DFT results

monoclinic HfO2(-111) fluorinated to 18.3 F atoms/nm², N atom (bonded to 2 H and N, and to Hf of the surface; donating an H bond to F; one of 2 alike) of intact adsorbed N2H4, coverage 0.76 per nm² by r2SCAN ΔSCF on r2SCAN+rVV10 geometries (remark: not checked against measurements; the surface is metastable, as it has a lower form; a bond of the surface opens) -> N 1s BE shift (reference: N attached to N and 2 H in N2H4 vapor) 1.86 eV, initial-state contribution to the N 1s core-level shift relative to N bonded to 2 H and N in gas-phase N2H4 3.73 eV, ΔBE_final-state(N 1s) vs. N bonded to 2 H and N in N2H4(g) -1.87 eV
(101) surface of α-cristobalite SiO2 with a single-silanol density of 4.9 nm⁻², N atom (in C7H11HfN; bonded to 2 C and Hf; accepting an H bond from O) of the adsorbed product of the step O-Hf(C5H5)(NMe2)2* + H → O-Hf(C5H5)(NMe2)* + HNMe2 (earlier: HfCp(NMe2)3 binds at O-H and loses NMe2 as HNMe2), coverage 0.61 per nm² by HSE06 ΔSCF on r2SCAN+rVV10 geometries (remark: not checked against measurements; the product may have lower forms) -> nitrogen 1s core-electron binding-energy shift relative to N bonded to 2 C and Hf in gaseous HfCp(NMe2)3, averaged over 3 such atoms 0.11 eV